DFT results

RuTc(PO4)3 (R-3) by r²SCAN → formation energy -1.94 eV/atom
PdBeAs (P4/nmm) by r²SCAN → formation energy -0.17 eV/atom
rhombohedral B2Be4C3Ti2 (#166) by r2SCAN+rVV10 → formation energy -0.61 eV/atom
orthorhombic Co2Cs2O5 (#64) by r²SCAN → formation energy -1.33 eV/atom